DFT results

tetragonal Cs2MnF5 (P4/mmm, tetragonal) / r²SCAN+U / calculated direct gap Eg^dir: 2.40 eV / bandgap calculated with spin–orbit coupling (SOC): 2.37 eV
monoclinic BaSn3S4 (P2_1/m, monoclinic) / HSE06 / calculated direct gap Eg^dir: 1.52 eV
orthorhombic In3AlF6 (Immm, orthorhombic) / HSE06 / calculated direct gap Eg^dir: 3.95 eV
tetragonal Ag2ZnSiTe4 (I-4, tetragonal) / HSE06 / calculated direct gap Eg^dir: 1.56 eV
tetragonal CuCd2GaTe4 (I-42m, tetragonal) / HSE06 / calculated direct gap Eg^dir: 1.32 eV / density: 5.74 g/cc / signed distance to the hull of all other phases (positive above): 21 meV atom⁻¹
alpha-cristobalite GeO2 (P41212) / HSE06 / calculated direct gap Eg^dir: 5.45 eV / bandgap calculated with spin–orbit coupling (SOC): 5.45 eV [lab value: GeO2 (rutile, P42/mnm): optical gap 5.35 eV (direct-allowed transition)]
Cd4Te2SeS (I-4) / HSE06 / calculated direct gap Eg^dir: 1.50 eV
GaP (gallium phosphide) / HSE06 / calculated direct gap Eg^dir: 2.87 eV [lab value: smallest direct gap 2.88 eV (0 K, optical absorption)]